Relaxed structures from a DFT study of Zn on Al's site next to Zr on Al's site in Al2O3 (R-3c)

They can include metastable forms, forms that only their symmetry keeps from distorting, and reference structures, such as a clean host or a free molecule. Many lattices were held, and may come from another functional. Learned potentials proposed many of the starting structures, and made any amorphous part.

A supercell with the defect (74 Al, 114 O, 1 Zn and 1 Zr atoms, charge +1, net moment 1 μB), relaxed in HSE06:
190
Lattice="4.7596 10.9917 -4.3321 7.1393 -9.6178 -4.3321 -11.8989 -1.374 -4.3321" pbc="T T T"
Al 0.002 0.005 -11.073
Al -0.004 -2.752 -10.579
Al -2.375 1.379 -10.586
Al 2.388 1.372 -10.57
O -3.099 -5.387 -9.75
O -0.725 -1.26 -9.751
O -0.923 4.124 -9.75
O -0.922 -4.125 -9.742
O -3.11 -2.862 -9.747
O 1.65 -2.858 -9.749
O 4.037 -1.262 -9.738
O -3.294 0 -9.749
O 1.458 -0.001 -9.747
O 6.217 0.005 -9.734
O -0.726 1.261 -9.748
O 4.037 1.266 -9.732
O -3.11 2.856 -9.738
O 1.653 2.858 -9.748
O -3.108 5.377 -9.745
Al -4.74 -5.498 -8.911
Al -0.001 -5.496 -8.909
Al -2.373 -1.379 -8.919
Al 2.384 -1.374 -8.913
Al 7.122 -1.386 -8.9
Al -4.755 2.736 -8.897
Al 0.002 2.752 -8.915
Al 4.755 2.752 -8.904
Al -2.357 6.858 -8.893
Al -4.777 -8.226 -8.424
Al -2.375 -4.126 -8.429
Al 2.375 -4.121 -8.425
Al -4.735 0.005 -8.422
Al 0.004 0.002 -8.431
Al 4.763 0.007 -8.416
Al 9.512 -0.016 -8.402
Al -2.382 4.121 -8.428
Al 2.378 4.116 -8.429
Al -4.728 8.257 -8.354
O -3.839 -9.608 -7.582
O -6.421 -8.348 -7.56
O -1.639 -8.349 -7.576
O -4.024 -6.759 -7.586
O 0.729 -6.75 -7.581
O -6.201 -5.502 -7.584
O -1.457 -5.498 -7.584
O 3.302 -5.49 -7.586
O -4.027 -4.235 -7.588
O 0.727 -4.23 -7.582
O 5.489 -4.228 -7.593
O -6.415 -2.625 -7.577
O -1.651 -2.64 -7.6
O 3.108 -2.633 -7.581
O 7.863 -2.641 -7.575
O -3.829 -1.373 -7.573
O 0.928 -1.372 -7.588
O 5.678 -1.371 -7.572
O 10.436 -1.388 -7.559
O -6.366 -0.097 -7.57
O -1.652 -0.112 -7.59
O 3.111 -0.114 -7.582
O 7.866 -0.115 -7.58
O -4.011 1.479 -7.565
O 0.732 1.484 -7.583
O 5.494 1.49 -7.575
O 10.255 1.487 -7.596
O -6.208 2.74 -7.576
O 8.06 2.741 -7.583
O -1.449 2.756 -7.595
O 3.305 2.751 -7.592
O -4.033 4.009 -7.582
O 0.728 4.01 -7.587
O 5.483 4.012 -7.58
O -6.418 5.593 -7.572
O -1.655 5.605 -7.584
O 3.102 5.6 -7.585
O -3.83 6.868 -7.572
O 0.909 6.854 -7.588
O -6.414 8.128 -7.587
O -1.639 8.129 -7.564
O -4.007 9.742 -7.534
Al 4.759 -2.753 -6.752
Al 0 -2.742 -6.769
Al -2.349 1.387 -6.773
Al 2.391 1.378 -6.765
Al -7.134 -6.871 -6.738
Al -2.38 -6.87 -6.74
Al 2.373 -6.854 -6.733
Al -4.75 -2.759 -6.738
Al 9.516 -2.758 -6.734
Al -7.134 1.378 -6.737
Al 7.142 1.373 -6.737
Al -4.762 5.492 -6.737
Al -0.01 5.492 -6.741
Al 4.745 5.491 -6.738
Al -2.363 9.619 -6.718
Al -4.759 -5.502 -6.264
Al -0.011 -5.501 -6.268
Al 4.769 -5.497 -6.259
Al -2.38 -1.395 -6.284
Al 2.384 -1.377 -6.277
Al 7.147 -1.374 -6.262
Al -9.519 2.743 -6.262
Al -4.764 2.753 -6.258
Al 0.006 2.761 -6.272
Al 4.769 2.755 -6.264
Al 2.369 6.846 -6.259
Al -2.378 6.875 -6.252
Al 2.378 -9.611 -6.241
Al -7.065 -1.339 -6.227
Al 7.141 6.785 -6.237
O -0.743 -1.49 -5.467
O 4.04 -9.731 -5.427
O 1.648 -8.13 -5.409
O 6.319 -7.991 -5.405
O -0.925 -6.869 -5.419
O 3.816 -6.855 -5.414
O -3.114 -5.618 -5.422
O 1.636 -5.611 -5.419
O 6.419 -5.569 -5.426
O -5.48 -4.012 -5.419
O -0.749 -4.02 -5.428
O 4.04 -4.012 -5.435
O -3.303 -2.755 -5.421
O 1.465 -2.753 -5.409
O -7.985 -2.735 -5.379
O 6.224 -2.743 -5.417
O -5.454 -1.48 -5.4
O 4.022 -1.477 -5.387
O -7.842 0.122 -5.404
O -3.087 0.097 -5.376
O 1.663 0.103 -5.409
O 6.427 0.113 -5.416
O -10.441 1.361 -5.425
O -5.664 1.376 -5.405
O -0.937 1.394 -5.441
O 3.844 1.389 -5.439
O -7.863 2.634 -5.418
O 6.42 2.633 -5.411
O -3.11 2.661 -5.43
O 1.66 2.653 -5.438
O -5.488 4.236 -5.414
O -0.73 4.236 -5.423
O 4.03 4.229 -5.416
O -3.308 5.505 -5.418
O 1.45 5.491 -5.417
O 6.208 5.468 -5.406
O -0.737 6.75 -5.411
O 4.024 6.734 -5.415
O 1.609 8.32 -5.414
O 6.408 8.294 -5.376
O 3.746 9.494 -5.401
O -10.134 -1.475 -5.299
Al 4.727 -8.225 -4.559
Al 2.389 -4.157 -4.598
Al -2.412 -4.141 -4.577
Al -0.016 0.02 -4.612
Al 4.792 0.035 -4.592
Al 2.382 4.142 -4.575
Al -2.377 4.162 -4.579
Al -9.488 0.044 -4.529
Al -4.766 0.001 -4.536
Al 4.74 8.202 -4.545
Al -0.072 -2.811 -4.153
Al 2.368 -6.883 -4.089
Al -4.76 -2.754 -4.086
Al 4.824 -2.764 -4.127
Al -7.122 1.385 -4.087
Al -2.446 1.49 -4.138
Al 2.365 1.453 -4.146
Al 0.004 5.494 -4.091
Al 4.758 5.478 -4.086
O 0.53 -1.296 -3.358
O -1.656 -0.037 -3.434
O 3.192 -2.985 -3.277
O -1.69 -2.886 -3.263
O 3.38 0.154 -3.283
O -4.046 1.283 -3.251
O 0.707 1.269 -3.317
O -1.656 2.875 -3.26
O 3.114 2.878 -3.256
O 0.924 4.118 -3.256
O 3.107 5.384 -3.25
O 3.099 -5.419 -3.24
O 0.927 -4.115 -3.247
O -4.045 -1.269 -3.232
O -6.211 0.005 -3.237
Zr 2.316 -1.35 -2.547
Al -2.427 -1.448 -2.36
Al 0.002 2.736 -2.416
Zn -0.028 0.026 -1.653
